Computed values

Calculations on ZnBe3Te4 (P-43m) with r²SCAN+rVV10 yield a calculated smallest direct band-gap energy Eg,dir of 2.22 eV.
With DFT-HSE06, we obtain for Sm3SbO7 (Cmcm) (remark: 4f levels left out) a calculated smallest direct band-gap energy Eg,dir of 4.86 eV.